{"compound": "Mo((CH3)3CN)2(N(CH3)2)2 adsorbed on Mo(321) precovered with 9.0 NH per nm²", "system": "surface cell area 1.67 nm²", "method": "RPBE//rev-vdW-DF2", "remark": "the same calculation in rev-vdW-DF2 missed its lab check on clean surfaces; the layer rearranges into a higher form than its reference, and a lower one may exist; it may split as it lands; the search may have missed a lower arrangement of the layer", "E_ads (negative if bound) [eV]": 0.85}
{"compound": "Q³ α-cristobalite SiO2(101) surface (4.9 SiOH nm⁻²)", "system": "band of the bend of OH bonded to Si (mixed with the Si-O stretch of OH bonded to Si; motion of the slab's own bonds; the 3rd highest in wavenumber of 3 such; 2 modes per cell) at the reacting site before the step Zr-O-H* + HfCl4 → Zr-O-HfCl3* + HCl (earlier: ZrCl4 binds at O-H and loses Cl as HCl, then H2O replaces the grafted group's Cl with OH, releasing HCl (three times)), cell area 1.6 nm²", "method": "rev-vdW-DF2", "remark": "not checked against measurements", "infrared intensity I⊥ (per cell, field perpendicular to the surface plane) [km/mol]": 1.6}
{"compound": "cubic C", "space_group": "Fd-3m", "system": "Mg_{C}-H_{i} complex, N↑ − N↓ equivalent to 2 μB at q = +1 and 1 μB at q = 0", "method": "HISS", "remark": "such values missed their lab check", "full width at half maximum of the emission band at 0 K for electron capture at charge +1 [eV]": 0.29, "emission FWHM at 0 K for hole capture in charge state 0 [eV]": 0.16}
{"compound": "cubic CdTe", "space_group": "F-43m", "system": "compression ∥ [111], all other σij = 0", "method": "DFT (r2SCAN)", "remark": "on a k-mesh that may miss the band edges", "theoretical E_gap (compressive strain = 22%) [eV]": 0.16, "theoretical E_gap (compressive strain = 24%) [eV]": 0.00}
{"compound": "BP (space group F-43m) doped with Be to 1.3×10²¹ cm⁻³ (3.12% substitution of B)", "system": "periodic neutral impurities, r2SCAN lattice of the undoped host", "method": "DFT (r2SCAN)", "remark": "not checked against measurements", "difference in Fermi level depth in the valence band (with SOC minus without, undoped host, rigid bands, equal hole count) [eV]": 0.014}
{"compound": "orthorhombic Co2Si", "space_group": "Pnma", "system": "random distribution of Co on the Si sublattice, defect site fraction 6.2/100 overall, 19% on Si sites, FM initial guess, static ions, mean over x, y and z", "method": "LDA + Kubo-Greenwood on PBEsol geometries", "remark": "may be somewhat high, as the method gives the perfect crystal a resistivity too; unreliable and perhaps mostly an artifact, as the method gives even the perfect crystal a sizable resistivity; the host has few or slow carriers, so it may be off severalfold; functionals differ widely on it; any ferromagnetism of this host is weak, and may not be real", "spin-up residual resistivity (spin parallel to the initial moments) [μΩ·cm]": 160, "ρ0↓ (↓ = spin antiparallel to the starting moments) [μΩ·cm]": 370}
{"compound": "bare Al(111) surface", "system": "ordered monolayer of the phosphonic acid C11H25O4P (R-PO(OH)2 → RPO3H* + ½ H2, R = 11-hydroxyundecyl), Γ = 3.63 molecules nm⁻², 1/cell", "method": "optB88-vdW on rev-vdW-DF2 geometries", "remark": "not checked against measurements; noisy by about 0.05 eV", "φ (uncoated substrate) [eV]": 4.23}
{"compound": "Ir(Me-amd)(CO)2(ads) → Ir(CH3NC(CH3)NCH2)(CO)2(ads) + H(ads) on the Ir(111) surface precovered with 6.2 CH3 per nm²", "system": "1.61 nm² cell, Me-amd: N,N'-dimethylacetamidinate", "method": "harmonic transition-state theory on RPBE//rev-vdW-DF2", "remark": "may be too fast, as any rise to the separated fragments isn't counted; the reactant is unbound in this method, so this means little", "log10 of the forward rate constant in s⁻¹ at 200 °C": 1.1, "log10 of the forward rate constant in s⁻¹ at 300 °C": 3.2, "log10 of the forward rate constant in s⁻¹ at 400 °C": 4.6}